Computed values

compound, symmetry, theory, result
MgZnO2, P3m1, PBE, G_VRH 44.48 GPa; aggregate Young's modulus Y (VRH) 118.9 GPa; relative total energy (Pmn21 phase taken as zero) 0.26 meV/atom
ZnCdAl4O8, F-43m, MACE-MPA-0 (machine-learned potential), G_VRH 75.27 GPa; aggregate Young's modulus Y (VRH) 197.5 GPa; C11 231.0 GPa; C12 146.6 GPa; C44 110.8 GPa; VRH Poisson's ratio 0.312
Hf2ZrS2Se4, Cm, PET-MAD-S 1.6+D3(BJ) (machine-learned potential), G_VRH 21.38 GPa; aggregate Young's modulus Y (VRH) 52.90 GPa; VRH Poisson's ratio 0.237
Fe7Si4, P-6m2, PET-OMat-S (machine-learned potential), G_VRH 62.68 GPa; aggregate Young's modulus Y (VRH) 167.8 GPa; C11 302.6 GPa; C12 152.6 GPa; C13 107.7 GPa; C33 240.2 GPa